DFT results

Pb₆SSe₂Te₃ [C2, No. 5]; GGA-PBE (remark: doubtful); m_e*: 0.15 m₀
Mg3Cd3Zn2S8 [C2/m], at 4.5 GPa; vdW-DF-cx (remark: doubtful); m_e*: 0.27 m₀